Computed values

Task: estimate the PBEsol result for LaSi₂Zn₂ (space group P4/mmm, no. 123).
Answer: electronic density of states near the Fermi level (within about 0.2 eV) 0.338 states/eV per atom

Q: What does HSE12s give for AlCu₅ (space group P2/m, no. 10)?
A: The electronic density of states near the Fermi level (within about 0.2 eV) is 0.199 states/eV per atom.

Task: estimate the LDA result for TiRu4Ge3 (space group I4/mmm).
Answer: electronic density of states near the Fermi level (within about 0.2 eV) 0.145 states/eV per atom

Task: estimate the HSE06 result for NTiV₂ (space group P4/nmm, no. 129) (on the lattice of ZrV2N).
Answer: electronic density of states near the Fermi level (within about 0.2 eV) 0.625 states/eV per atom